1. B1 calcium sulfide: HSE06 magnetization M 0.0 μB/atom
2. C15 YFe2 [Fd-3m]: r2SCAN magnetization M 1.2 μB/atom; vs experimental value: saturation moment per atom = 0.967 μB (0 K)
3. LiAgPbO3 [C2/m]: r2SCAN magnetization M 0.0 μB/atom
4. YNiAlSi [Cmc2₁, orthorhombic]: r2SCAN magnetization M 0.0 μB/atom
5. gallium monoiodide [Cmcm, orthorhombic]: rev-vdW-DF2 magnetization M 0.0 μB/atom
6. LuAc₂ScO₆ [P2₁/c, monoclinic]: HSE06 magnetization M 0.0 μB/atom
7. RbPdHg3 [P63/mmc]: r²SCAN+rVV10 magnetization M 0.0 μB/atom
8. NaLiV₂Cl₆ [R3, rhombohedral]: r2SCAN magnetization M 0.0 μB/atom
9. ZrNi₄Te [F-43m, cubic]: r2SCAN magnetization M 0.3 μB/atom
10. MnO(OH)·2H₂O [P2₁, monoclinic]: r²SCAN+rVV10 magnetization M 0.0 μB/atom
11. RbY2SbS5 [P21/m]: r²SCAN+rVV10 magnetization M 0.0 μB/atom
12. tungsten oxytrichloride [P4₂nm, tetragonal]: r²SCAN+rVV10 magnetization M 0.0 μB/atom